Simulation summary

TcSb (technetium antimonide) in No. 198 by r2SCAN → calculated smallest valence-to-conduction band separation at the same k-point 0.64 eV
SrSnP (strontium tin phosphide) in No. 129 by optB86b-vdW → crystallographic density Dx 4.65 g/cm³, formation energy with respect to competing phases -33 meV atom⁻¹, density of states at the Fermi level 0.29 per eV per atom
AuCu3-type YIn3 in Pm-3m by r2SCAN, from the optical spectrum → intraband plasma frequency 6.44 eV
Na3PO4 (sodium orthophosphate) in No. 11 by r2SCAN → net spin moment 0.00 Bohr magnetons per atom